Formula & Symmetry & System & Theory & Result \\
\hline
Cu2MgGeSe4 & I-4 & - & a learned potential, on slabs that it relaxed and DFT didn't & mean surface energy of the equilibrium shape, from slabs that a learned potential relaxed and DFT didn't 0.64 J/m²; share of the equilibrium shape on its main form of face, from slabs that a learned potential relaxed and DFT didn't 32 %; flatness of the equilibrium shape, from slabs that a learned potential relaxed and DFT didn't 1; elongation of the equilibrium shape, from slabs that a learned potential relaxed and DFT didn't 1.06; sphericity of the equilibrium shape, from slabs that a learned potential relaxed and DFT didn't 0.96 \\
Ta₁₉Nb₄Pb₂ & #123 & - & a learned potential, on slabs that it relaxed and DFT didn't & mean surface energy of the equilibrium shape, from slabs that a learned potential relaxed and DFT didn't 1.08 J/m²; share of the equilibrium shape on its main form of face, from slabs that a learned potential relaxed and DFT didn't 72 %; flatness of the equilibrium shape, from slabs that a learned potential relaxed and DFT didn't 4.56; elongation of the equilibrium shape, from slabs that a learned potential relaxed and DFT didn't 1; sphericity of the equilibrium shape, from slabs that a learned potential relaxed and DFT didn't 0.63 \\
InAlSe₃ & #169 & - & a learned potential, on slabs that it relaxed and DFT didn't & mean surface energy of the equilibrium shape, from slabs that a learned potential relaxed and DFT didn't 0.57 J/m²; share of the equilibrium shape on its main form of face, from slabs that a learned potential relaxed and DFT didn't 32 %; flatness of the equilibrium shape, from slabs that a learned potential relaxed and DFT didn't 1; elongation of the equilibrium shape, from slabs that a learned potential relaxed and DFT didn't 1.27; sphericity of the equilibrium shape, from slabs that a learned potential relaxed and DFT didn't 0.96 \\
ScHf₂InN & #123 & face: (0 0 1) & a learned potential, on slabs that it relaxed and DFT didn't & mean surface energy of the equilibrium shape, from slabs that a learned potential relaxed and DFT didn't 1.89 J/m²; share of the equilibrium shape on its main form of face, from slabs that a learned potential relaxed and DFT didn't 32 %; flatness of the equilibrium shape, from slabs that a learned potential relaxed and DFT didn't 1.07; elongation of the equilibrium shape, from slabs that a learned potential relaxed and DFT didn't 1; sphericity of the equilibrium shape, from slabs that a learned potential relaxed and DFT didn't 0.95; share of the equilibrium shape on {001}, from slabs that a learned potential relaxed and DFT didn't 16 % \\